DFT results

| Formula | Symmetry | Case | Method | Density of states N(E) averaged over approximately EF ± 0.4 eV [states/eV per atom] |
|---|---|---|---|---|
| MgTi5N6 | C2/m | point defect W(Ti) (site 3 of 3), sublattice concentration 1/15 | GGA-PBEsol | 0.309 |
| Pt3Ag | P-6m2 | - | r²SCAN | 1.032 |